With rev-vdW-DF2, we obtain for the reaction RuCl2(CO)3* → RuCl2(CO)2* + CO* on Ru/Si-terminated CsCl-type RuSi(110) precovered with 10.3 H per nm² (0.97 nm² cell) a ruthenium-carbon distance in the activated complex (bond being broken) of 2.84 Å, a TS imaginary mode frequency with a frozen slab (absolute value) of 15 1/cm, a net adsorbate charge at the transition state from Bader analysis of -0.93 e and a zero-point vibrational energy correction to the forward reaction barrier of 0.01 eV.

Calculations on TiF4 adsorbed on Al-terminated γ-TiAl(110) precovered with 3.7 CH3CH(CH2)CH3 per nm² (1.37 nm² cell) with rev-vdW-DF2 (remark: the surface itself rearranges; may include a further rebuilding of the surface) yield a shortest bond from adsorbate Ti to surface Ti of 2.64 Å, a shortest Ti–Al bond length between adsorbate and surface of 2.79 Å, a shortest F–Al bond length between adsorbate and surface of 1.85 Å and a longest Ti–F bond in the adsorbed species of 1.99 Å.

Calculations on the reaction AlCl3 → AlCl2* + Cl* (dissociative adsorption) on Pt(111) clean surface (1.07 nm² cell) with r2SCAN+rVV10 (remark: this method missed its lab check on barriers; its electronic state is in doubt) yield a surface reaction barrier from the adsorbed reactant, E$_{act}$ of 0.36 eV, an apparent activation energy (TS relative to the separated reactants) of -1.76 eV and a reverse activation energy of 0.17 eV.

With r²SCAN, we obtain for an O atom (bonded to 2 In and 1 Ga; 2.93 Å from the defect) at interstitial H (charge +1; as a hydroxyl; nearest metals In at 2.6 Å, In at 2.7 Å, In at 2.7 Å, In at 3.0 Å and In at 3.1 Å) in amorphous phase of In-Ga-Zn-O with 4:1:1 cation stoichiometry (remark: such values missed their lab check; a learned potential made the glass) a ¹⁷O quadrupolar coupling constant C_Q of 5.61 MHz and a η (EFG) of 0.21.

With r2SCAN+rVV10, we obtain for (Zn, Zr) co-doped layered hexagonal AlN with 8.33% Zn and 8.33% Zr on the cation sites, layers held flat (clamped to the wurtzite phase's (0001) plane at -2% biaxial strain, one quasi-random Al40Zn4Zr4N48 cell) (remark: not checked against measurements) an a of 3.101 Å and a lattice parameter c of 4.688 Å.

Calculations on the aqueous equilibrium [Mn(SO4)(H2O)5] + SO4²⁻ ⇌ [Mn(SO4)2(H2O)4]²⁻ + H2O (ligand, in any protonation state: sulfate) with LC-ωPBE-D3(BJ)/SMD//B3LYP-D4 with no outer waters (remark: the same calculation in ωB97M-V/SMD missed its lab check; the method's mean absolute error on like measurements is 10.4 log units) yield a log K for binding at 25 °C of 6.9.

With DD-PBE0 on HSE06 geometries, we obtain for Au on Si's site in 4H-SiC in P63mc (4H polytype, charge +1, spin 1, on the hexagonal site of Si, about Cs symmetry, nucleus: Si with 4 C at 1.86 to 1.88 Å, 1.86 Å from the atom with the most spin, mean of 2 alike) (remark: the ground state is unsure) a Voronoi spin population of the atom of 0.010 electrons.

With r²SCAN, we obtain for an O atom (bonded to 1 Ga and 3 Zn; 2.95 Å from the defect) at an O vacancy holding one H (charge +1; as H on metal; the missing O was bonded to 1 Ga and 2 Zn; nearest metals Ga at 1.7 Å, Zn at 1.9 Å, Zn at 3.3 Å, Zn at 3.3 Å and Ga at 3.3 Å) in amorphous Ga-Zn oxide (Ga:Zn = 1:2) (remark: not checked against measurements; a learned potential made the glass; without the cell's charged background, about 0.2 eV higher per unit of positive charge; with the core hole its sign may differ) an initial-state oxygen 1s core-electron binding energy minus its mean value in the film without defects of 0.55 eV and an initial-state O 1s core-level binding energy shift relative to the same atom in the defect-free structure of 0.15 eV.

With r2SCAN+rVV10//rev-vdW-DF2, we obtain for NH$_3$ adlayer on the Rh(100) surface (1.16 nm² cell) (remark: at best metastable in rev-vdW-DF2; a forced packing, past saturation) an average E$_{ads}$ at 8.6 adsorbates/nm², negative for exothermic adsorption of -0.57 eV.

Calculations on CH$_3$OH(ads) → CH$_2$OH(ads) + H(ads) on chd-precovered (1.2 nm⁻²) Ru(10-15) (1.69 nm² cell, chd: 1,3-cyclohexadiene) with rev-vdW-DF2 (remark: this method missed its lab check on clean surfaces' barriers) yield an activation energy (E$_a$) relative to the adsorbed reactant state of 0.49 eV and a reverse E$_a$ relative to isolated adsorbed products of 0.79 eV.

With HSE06+D3(BJ), we obtain for an O-vacancy–H complex near the interface of non-crystalline Al$_2$O$_3$ on SnO(001) (2.7 Å into the SnO from interface 1) (remark: one site in one model; one charge is only metastable; the passivant doesn't stay bonded at the defect; includes a wider rearrangement of the stack; an unsure charge correction; this method missed its lab check) a +2/+1 trap level above the SnO valence band edge of 0.83 eV and a +1/0 trap level above the SnO valence band edge of 2.20 eV.

With HSE06 on r2SCAN geometries, we obtain for a Zn atom (bonded to 4 O; 3.51 Å from the defect) at an O vacancy (charge 0; the missing O was bonded to 2 Ga and 1 Zn; nearest metals Ga at 1.5 Å, Ga at 1.7 Å, Zn at 2.0 Å, Zn at 3.5 Å and Ga at 3.6 Å) in amorphous phase of In-Ga-Zn-O with 1:1:2 cation stoichiometry (remark: such values missed their lab check; a learned potential made the glass) a ⁶⁷Zn quadrupolar coupling constant C_Q of -12.7 MHz.